Calculated properties

Task: estimate the rVV10 result for As2 O1 S1 Se1 (space group P1) (-2.4% (010) biaxial strain) (remark: without LO-TO splitting).
Answer: top optical phonon 659 cm⁻¹

Task: estimate the SOGGA result for Au2 Hf1 Mg1 (space group Fm-3m) (at the lattice parameters of MgHfPd2) (remark: without LO-TO splitting).
Answer: top optical phonon 287 cm⁻¹

Q: What does DFT (PBEsol) give for Cd1 Mg1 O2 (space group Pmmn) (remark: without LO-TO splitting)?
A: The top optical phonon is 502 cm⁻¹.

Q: What does DFT (PBEsol) give for Pt3B (space group P6322) (remark: without LO-TO splitting)?
A: The top optical phonon is 595 cm⁻¹.